compound, system, method, remark, Δγ_GB (specific resistance change from the clean GB) [fΩ m²], resistance-area product [fΩ m²], "⟨R⟩, average electron reflection probability [%]", Landauer conductance per unit area [×10¹⁵ S/m²]
bcc Mo Σ3 (112)[1-10] coherent twin boundary with O at the boundary, "solute in interstitial positions, 2.74 per nm² of boundary area", LAK + Landauer transport, the same calculation in r2SCAN missed its lab check on pure metals' clean boundaries; may not be converged, 0.214, 0.890, 50.7, 0.5690
S substituting for Co at the Σ11 (113)[1-10] symmetric tilt grain boundary in fluorite CoSi2, 2.13 solute atoms per nm², r2SCAN + Landauer transport, this method missed its lab check on pure metals' clean boundaries; may not be converged, 0.66, 2.64, 67.9, 0.2572
Sc at the (10-11)[1-210] symmetric tilt grain boundary in hcp Ru, "occupying Ru lattice sites, 7.6 solutes per nm²", LAK + Landauer transport, the same calculation in r2SCAN missed its lab check on pure metals' clean boundaries; may not be converged, 0.682, 0.970, 61.2, 0.6313
Al solute at the fcc Ir Σ3 (111)[1-10] STGB (coherent twin), "occupying Ir lattice sites, 1.3 solutes per nm²", LAK + Landauer transport, the same calculation in r2SCAN missed its lab check on pure metals' clean boundaries; may not be converged, 0.112, 0.212, 28.2, 1.334
Co solute at the fcc Cu Σ3 (111)[1-10] STGB (coherent twin), "occupying Cu lattice sites, 1.51 solutes per nm²", LDA + Landauer transport, the same calculation in r2SCAN missed its lab check on pure metals' clean boundaries; the solute hardly binds there; the solute's site lies off the boundary plane; the functionals differ widely on the added resistance; what a magnetic solute adds depends strongly on the functional; may not be converged, 0.123, 0.148, 14.2, 0.9580
Sn at the Σ5 (310)[001] symmetric tilt grain boundary in fcc Rh, "occupying Rh lattice sites, 1.09 solutes per nm²", PBEsol + Landauer transport, the same calculation in r2SCAN missed its lab check on pure metals' clean boundaries; may not be converged, -0.002, 0.541, 56.0, 1.035
MnP-type NiSi (111) twin boundary with S in place of Ni, number of solute atoms per unit GB area = 2.63 nm⁻², LAK + Landauer transport, the same calculation in r2SCAN missed its lab check on pure metals' clean boundaries; may not be converged, 0.21, 1.84, 52.8, 0.2868
S substitutionals on Ti sites at the (011) TB in C54 TiSi2, "solute coverage 0.88 nm⁻², axes a < b < c", PBEsol + Landauer transport, the same calculation in r2SCAN missed its lab check on pure metals' clean boundaries; may not be converged, 0.335, 1.12, 40.6, 0.3633
NiAl (CsCl structure) Σ3 (111)[1-10] STGB containing interstitial N, number of solute atoms per unit GB area = 3.52 nm⁻², r2SCAN + Landauer transport, this method missed its lab check on pure metals' clean boundaries; may not be converged, 0.139, 0.839, 47.5, 0.5665
C at the Σ7 (321)[-111] symmetric tilt grain boundary in bcc W, "interstitial, 1.06 solute atoms per nm²", LAK + Landauer transport, the same calculation in r2SCAN missed its lab check on pure metals' clean boundaries; may not be converged, -0.010, 1.37, 49.8, 0.3645
interstitial H at the Σ7 (321)[-111] symmetric tilt grain boundary in CsCl-type RuAl, number of solute atoms per unit GB area = 1.0 nm⁻², LAK + Landauer transport, the same calculation in r2SCAN missed its lab check on pure metals' clean boundaries; may not be converged, 0.16, 1.34, 64.6, 0.4823
Cu at the Σ5 (210)[001] symmetric tilt grain boundary in fcc Al, "solute in interstitial positions, 2.8 per nm² of boundary area", LAK + Landauer transport, the same calculation in r2SCAN missed its lab check on pure metals' clean boundaries; may not be converged, -0.025, 0.425, 37.0, 0.8720